Computed values

Crystal, Case, Functional, Remark, Result
(0001)-oriented β-Si3N4 covered by NH2 and NH species at respective areal densities of 6.0 and 6.0 per nm², "etch step (*N)2(*NH)HfF + HF(g) + H2O(g) → (*N)2HfF2···*NH2 + H2O(g) (HF adding across the Hf-N back bond (to *NH), with H2O as the proton's relay; Hf in place of the reacting Si atom; the site also has a dative bond to *NH), 1.50 nm² cell", r2SCAN+rVV10, this method missed its lab check on barriers, Ea (from the adsorbed state) 0.69 eV
"fluorinated rutile SnO2(110), with 9.3 F per nm²", "ligand transfer F* + TiCl4 → Cl* + TiFCl3, which hands Cl to a top Sn atom (originally bonded to 5 O and 1 F), 1.29 nm² cell", r2SCAN+rVV10, this method missed its lab check on barriers; a higher saddle may lie on the way; sensitive to the slab's thickness, "Ea from the adsorbed state 0.37 eV; ETS relative to the separated reactants -0.12 eV; activation energy of the reverse reaction, measured from the adsorbed products 0.82 eV"
"hydroxylated monoclinic HfO2(-111), with 2.3 terminal OH and 2.3 bridging OH per nm²", "reaction O-H* + AlMeCl2 → O-AlCl2* + CH4 (first ligand exchange), 1.31 nm² cell", HSE06-D3(BJ)//r2SCAN+rVV10, r2SCAN+rVV10 missed its lab check on barriers; a barrierless path may exist, activation energy Ea measured from the adsorbed state 0.84 eV; energy of the transition state with respect to the infinitely separated reactants -2.38 eV; reverse barrier height measured from the adsorbed product state 1.46 eV
"diamond(111), with one H on each top C atom", "etch step (*C)2CH2 + H(g) → (*C)CH3 + *C• (H• breaking the C-C back bond; once the site has reacted with 1 H2), 0.88 nm² cell", r2SCAN+rVV10, this method missed its lab check on barriers; semilocal DFT tends to lower or remove radicals' barriers, Ea from the adsorbed state 0.99 eV; ETS relative to the separated reactants 0.84 eV; largest cumulative energy rise between any state and a later one on the reaction pathway 0.99 eV
amorphous SiO2 film surface carrying 4.1 fluorine atoms per nm², "etch step (*O)SiF3 + Cl(g) → *O• + SiClF3(g) (Cl• breaking the last Si-O back bond, from the Si side; once the site has reacted with 1 HF), at a site where one Si atom starts bonded to F at 1.56, F at 1.56, F at 1.57, O at 1.60 Å, 1.45 nm² cell", RPBE//r2SCAN+rVV10, "r2SCAN+rVV10 missed its lab check on barriers; one patch of a glass that a learned potential made; one site of one small amorphous model; semilocal DFT tends to lower or remove radicals' barriers; the surface is metastable, as it has a lower form", "Ea from the adsorbed state 0.88 eV; activation energy of the reverse reaction, measured from the adsorbed products 0.07 eV; overall activation barrier including product desorption (maximum energy increase from any state to a subsequent one) 0.99 eV"
chlorine-passivated germanium (001) surface with 2×1 periodicity, "reaction Ge2H6(g) + Cl* → GeH3* + GeH3Cl(g) (exchange with a surface group; the two bonds swap partners) at a surface Ge atom, 2.56 nm² cell", RPBE//r2SCAN+rVV10, not checked against measurements; a higher saddle may lie on the way; the saddle covers only a later part of the step, Ea from the adsorbed state 2.62 eV; TS energy vs. separated reactants 2.77 eV; effective energy barrier including the desorption step (largest climb from any state to any later state) 2.77 eV
bare monoclinic ZrO2(-111), "etch step *ZrCl + *O + HCl(g) → *ZrCl-Cl + *O-H, where Cl is shared with Zr (HCl splitting its H-Cl bond; once the site has reacted with 1 HCl), 1.33 nm² cell", r2SCAN+rVV10, not checked against measurements; a barrierless path may exist; a higher saddle may lie on the way; no saddle was found, reaction barrier with respect to the path's starting point 0.29 eV
bare Rh(111), "reaction SiCl4 → SiCl3* + Cl* (dissociative adsorption), 0.99 nm² cell", rev-vdW-DF2//r2SCAN+rVV10, r2SCAN+rVV10 missed its lab check on barriers; its electronic state is in doubt; r2SCAN+rVV10's magnetism here may be an artefact, "Ea from the adsorbed state 0.30 eV; TS energy vs. separated reactants -0.21 eV; Ea,rev 2.02 eV; max(Ej − Ei) over all states i and later states j of the reaction path 0.30 eV"
"zinc-blende ZnS(110), with one H2S for each top Zn, a third of them split into SH and H", "reaction S-H* + ZnEt2 → S-ZnEt* + C2H6 (first ligand exchange), 1.22 nm² cell", rev-vdW-DF2//r2SCAN+rVV10, r2SCAN+rVV10 missed its lab check on barriers; the reference surface relaxed to a lower form, Ea from the adsorbed state 0.30 eV; TS energy vs. separated reactants -0.28 eV; reverse reaction barrier relative to the adsorbed product state 1.88 eV; effective energy barrier including the desorption step (largest climb from any state to any later state) 0.30 eV
Cl-terminated Si0.5Ge0.5(100)-(2×1) with one Cl per dimer atom, "etch step (*Si)SiCl3 → *SiCl + SiCl2(g) (SiCl2 leaving; once the site has reacted with 2 HCl), at the Si that starts bonded to Cl at 2.04, Cl at 2.04, Cl at 2.04 and Si at 2.38 Å, whose 2.04 Å bond breaks, whose 2.38 Å bond breaks, 1.22 nm² cell", r2SCAN+rVV10, this method missed its lab check on barriers; includes the strain of a crowded layer; one random arrangement of the alloy, energy barrier 1.69 eV
α-Al2O3(0001) slab with a fluorinated surface holding 15.3 F per nm², "ligand transfer F* + In(CH3)3 → CH3* + InF(CH3)2, which hands CH3 to a top Al atom (originally bonded to 3 O and 3 F), 1.37 nm² cell", HSE06-D3(BJ)//r2SCAN+rVV10, r2SCAN+rVV10 missed its lab check on barriers, "Ea from the adsorbed state 1.47 eV; ETS relative to the separated reactants 0.92 eV; activation energy of the reverse reaction, measured from the adsorbed products 0.56 eV; overall activation barrier including product desorption (maximum energy increase from any state to a subsequent one) 2.13 eV"
ZnF2(110) surface, "ligand transfer F* + NbCl5 → Cl* + NbFCl4, which hands Cl to a top Zn atom (originally bonded to 5 F), 1.65 nm² cell", ωB97M-V//r2SCAN+rVV10, r2SCAN+rVV10 missed its lab check on barriers; a higher saddle may lie on the way; a lower path may exist; the saddle may be that of another motion, "Ea from the adsorbed state 0.60 eV; ETS relative to the separated reactants -1.09 eV; activation energy of the reverse reaction, measured from the adsorbed products 0.77 eV"
GeSe glass, "reaction Ge-Se + NH3 → Ge-NH2 + H-Se of one molecule with one Ge-Se bond, at one 2.4 Å bond picked as typical, with the attacked Ge bonded to 2 Se and 2 Ge, and the leaving Se to 2 Ge at an angle of 96° to the bond", r2SCAN+rVV10, "barely checked against measurements; a learned potential made the glass; other bonds change too; probably about 0.2 eV too low, to judge by coupled cluster on molecules; the highest of 2 saddles; includes the molecule's move from another atom, where it may react more easily; the attacked bond doesn't fully break", ETS − E(lowest state of the molecule beside the bond) 1.84 eV
LaF3(0001) surface, "ligand transfer F* + HCOOH → HCOO* + HF, which hands HCOO to a top La atom (originally bonded to 9 F), 1.33 nm² cell", r2SCAN+rVV10, this method missed its lab check on barriers; a lower path may exist; the saddle may be that of another motion, "Ea from the adsorbed state 0.48 eV; ETS relative to the separated reactants -0.54 eV; activation energy of the reverse reaction, measured from the adsorbed products 0.42 eV; overall activation barrier including product desorption (maximum energy increase from any state to a subsequent one) 1.02 eV"
otherwise H-covered Si(001)-2×1 with unrebonded SB steps, "reaction Si3H8(g) → SiH(SiH3)2* + H* (dissociative adsorption) at two neighbouring atoms of a step's edge (bare Si and bare Si), 4.73 nm² cell", RPBE//r2SCAN+rVV10, r2SCAN+rVV10 missed its lab check on barriers; a spin crossing wasn't calculated; its electronic state is in doubt, Ea from the adsorbed state 0.24 eV; TS energy vs. separated reactants 0.73 eV; reverse barrier relative to an intermediate state 2.13 eV; max(Ej − Ei) over all states i and later states j of the reaction path 0.73 eV
"OH/H-terminated AlN(10-10) (one OH per surface Al, one H per surface N)", "reaction O-H* + AlMe3 → O-AlMe2* + CH4 (first ligand exchange), 0.93 nm² cell", rev-vdW-DF2//r2SCAN+rVV10, r2SCAN+rVV10 missed its lab check on barriers, activation energy Ea measured from the adsorbed state 0.62 eV; energy of the transition state with respect to the infinitely separated reactants -0.65 eV; reverse barrier height measured from the adsorbed product state 2.19 eV